Calculations on the gas-phase dissociative electron attachment e⁻ + TiEtCl3 → TiEtCl2⁻ (rearranged) + Cl with B2GP-PLYP-D3(BJ)//ωB97X-D3(BJ) (remark: not checked against measurements) yield a thermochemical reaction threshold ΔE(0 K) of 3.01 eV.
Calculations on planar-constrained hexagonal h-GaN doped with Zr on 18.8% of cation sites and charge-balanced by 6.25% cation vacancies (stress-free, Ga₃₆Zr₉N₄₈ SQS supercell, one configuration) with r2SCAN (remark: not checked against measurements) yield a cell length a of 3.377 angstrom and a cell parameter c of 4.772 angstrom.